First-principles data

Crystal & Symmetry & Case & Theory & Room-temperature spectral width of the acceptor emission [eV] & Defect Huang-Rhys factor S \\
\hline
MgIn$_2$Se$_4$ & I-4 & cadmium on the indium site ($\mathrm{Cd_{In}}$) & the study of a defect (r²SCAN+rVV10, along one configuration coordinate) & 0.45 & 45.2 \\